Computed values

crystal & symmetry & case & method & remark & result \\
\hline
orthorhombic FeMgO$_{2}$ & No. 47 & - & hybrid DFT (HSE06) & - & total magnetic moment per atom 0.0 μB/atom \\
orthorhombic Ag$_{2}$CuAu$_{9}$ & No. 65 & - & DFT (r2SCAN) & - & average volume per atom 17 Å³/atom \\
Li2SrGeSe4 & I-42m & - & GW (G0W0 from HSE06) & - & calculated direct gap E$_{g}$,dir 2.869 eV \\
YGaI2Cl2 & P-1 & +1% biaxial strain in the (001) plane & vdW-DF & doubtful & electron effective mass 1.34 m0 \\
hexagonal InCuPd & No. 187 & - & DFT (r2SCAN) & - & ΔE$_{f}$ -0.3 eV atom⁻¹ \\
tetragonal Al$_{3}$NiCuPt$_{3}$ & No. 107 & - & DFT (r2SCAN) & - & average DOS within approximately ±0.4 eV of the Fermi level 0.421 states/eV per atom \\
trigonal Co$_{2}$IrW$_{2}$Si$_{4}$ & No. 156 & - & DFT (r2SCAN) & - & average volume per atom 15 Å³/atom \\
tetragonal BiNiO$_{4}$ & No. 109 & - & OFR2 & - & calculated band gap 0.0 eV \\